Calculated properties

With HSE06, we obtain for a Rh3Cu(100) slab (I4/mmm, No. 139) (7.5-Å-thick slab) (remark: doubtful: it includes the strain energy of another functional's geometry) a surface energy σ of 2.24 J m⁻².